Calculated properties

one sodium atom on a free-standing graphene sheet with a four-atom vacancy (a carbon atom and its three bonded neighbours removed) by r²SCAN+rVV10 (remark: this method missed its lab check) → E_sheet + E_free atom − E_sheet+atom at the most stable site 2.65 eV, ETS − E_free atom for penetration through the sheet -1.92 eV, energy of the Na atom at its global minimum site, bulk Na as reference -1.52 eV, saddle-point energy for Na permeation through the sheet, relative to bulk Na -0.79 eV, energy change from an adatom on the pristine sheet to the most stable site -1.73 eV, energy of the penetration transition state referenced to the adatom on the pristine sheet -1.00 eV
amorphous InGaZnO4 with 6.9 OH per nm², reaction O-Ta(NMe2)4* + H2O → O-Ta(NMe2)3(OH)* + HNMe2 (co-reactant's ligand exchange; following O-H* + Ta(NMe2)5 → O-Ta(NMe2)4* + HNMe2; the grafted Ta is bonded to two O of the surface), 1.16 nm² cell by transition-state theory on HSE06-D3(BJ)//r²SCAN+rVV10 (remark: r2SCAN+rVV10 missed its lab check on barriers; a higher saddle may lie on the way; a lower path may exist; one patch of a glass that a learned potential made; the barrier may be largely the molecule's release from another site) → log10(k/s⁻¹) from the adsorbed state at 300 °C 0.1, log10(k/s⁻¹) from the adsorbed state at 400 °C 2.0
gas-phase dissociative electron attachment e⁻ + MgEt(OH) → MgEt + OH⁻ by ωB97M-V//ωB97X-D3(BJ) (remark: not checked against measurements) → thermochemical threshold Eth(0 K) 3.03 eV
amorphous ternary oxide containing gallium and zinc in a mole ratio of 1 to 1, Ga atom (bonded to 4 O; 2.41 Å from the defect) at interstitial H (charge -1; as H on metal; nearest metals Zn at 1.7 Å, Zn at 1.9 Å, Ga at 2.4 Å, Ga at 3.2 Å and Zn at 3.3 Å) by HSE06 on r²SCAN geometries (remark: such values missed their lab check; a learned potential made the glass; usually not the lowest form at this charge) → C_Q (e²qQ/h) of ⁷¹Ga -17.0 MHz